When neutral interstitial silver in AgAu2 (Cmcm, no. 63) (36-atom simulation cell) is calculated with PBEsol (remark: doubtful), the density of states within about 0.4 eV of the Fermi energy is 0.263 states/eV per atom. When IrRu2Si3 (P4/mmm, no. 123) is calculated with LDA (VWN), the density of states within about 0.4 eV of the Fermi energy is 0.553 states/eV per atom. When platinum-site gold in Pt2Ir3La (P6/mmm, no. 191) (1 out of 12) is calculated with TASK, the density of states within about 0.4 eV of the Fermi energy is 0.700 states/eV per atom. When C54 TiSi2 (Fddd) is calculated with LDA, the density of states within about 0.4 eV of the Fermi energy is 0.370 states/eV per atom. When SnNb3S6 (P6_322, no. 182) is calculated with SG4, the density of states within about 0.4 eV of the Fermi energy is 0.337 states/eV per atom. We ran r²SCAN on CoUBa2O6 (Fm-3m, no. 225) (remark: doubtful) and found that its density of states within about 0.4 eV of the Fermi energy is 0.454 states/eV per atom and its spin polarization near the Fermi level is -77.85 %. We ran HISS on Pb substituting for Sb in ZrRuSb (F-43m) (1 in 8) and found that its density of states within about 0.4 eV of the Fermi energy is 0.861 states/eV per atom. We ran BLYP on a neutral indium-on-magnesium antisite defect in InTi4MgC2 (P-6m2, no. 187) (32-atom simulation cell) and found that its density of states within about 0.4 eV of the Fermi energy is 0.602 states/eV per atom. When P substituting for Te in CuCo2Te4 (I41/amd) (1 in 16) is calculated with r²SCAN, the density of states within about 0.4 eV of the Fermi energy is 0.359 states/eV per atom. We ran BEEF-vdW on gold-site lithium (site 2 of 2) in AgAu6Mg (P-6m2, no. 187) (1 out of 18) and found that its density of states within about 0.4 eV of the Fermi energy is 0.284 states/eV per atom. We ran PBEsol on Cd substituting for Pd (site 2 of 3) in Mg2Pd3Sn2 (R3m) (1 in 12) and found that its density of states within about 0.4 eV of the Fermi energy is 0.374 states/eV per atom. When a neutral F vacancy in Cs2BiF6 (P-3m1) (27-atom cell) is calculated with HSE06 (remark: doubtful: the average over energy may be far from the value at the Fermi level itself, and can even change the other way), the density of states within about 0.4 eV of the Fermi energy is 0.018 states/eV per atom. When tin-site lead (9-fold site) in Sn4Rh6La (P-6m2, no. 187) (1 out of 12) is calculated with SCAN, the density of states within about 0.4 eV of the Fermi energy is 0.471 states/eV per atom. We ran HSE06+D3(BJ) on selenium-site phosphorus (site 3 of 3) in WSe6ICl6 (P-1, no. 2) (1 out of 12) and found that its density of states within about 0.4 eV of the Fermi energy is 0.397 states/eV per atom. We ran PBEsol+SOC on Pt4PdMn (C2/m, no. 12) (remark: not the ground state) and found that its density of states within about 0.4 eV of the Fermi energy is 1.133 states/eV per atom, its highest spin moment of any atom is 3.698 μ_B and its max. abs. orbital moment on a single atom is 0.044 μ_B. We ran r²SCAN on aluminum-site magnesium (next to 8 Al and 4 Ti) in Al2Ti (I4_1/amd, no. 141) (1 out of 16) and found that its density of states within about 0.4 eV of the Fermi energy is 0.427 states/eV per atom.